{"formula": "Ge2Ir", "sg": "Fm-3m", "xc": "WC", "heat of formation [eV per atom]": -0.26}
{"formula": "CoGeZr", "sg": "P4/nmm", "xc": "AM05", "remark": "doubtful: it includes the strain energy of another functional's geometry", "heat of formation [eV per atom]": -0.76}
{"formula": "At6Cs2K3Rb", "sg": "Cm", "xc": "optB88-vdW", "heat of formation [eV per atom]": -1.62}
{"formula": "Ga2LuN5Sc2", "sg": "R-3m", "xc": "r2SCAN", "heat of formation [eV per atom]": -1.31}
{"formula": "kutnahorite (C2CaMnO6)", "xc": "r2SCAN", "heat of formation [eV per atom]": -2.12}
{"formula": "ordered AlTe0.5S0.5", "sg": "C2/m", "xc": "LDA", "heat of formation [eV per atom]": -0.59}
{"formula": "AgS3Sb", "sg": "Cmcm", "xc": "BLYP", "remark": "doubtful: it includes the strain energy of another functional's geometry", "heat of formation [eV per atom]": 0.04}
{"formula": "Cl7RbSc2", "sg": "Cmmm", "xc": "PBEsol", "heat of formation [eV per atom]": -2.12}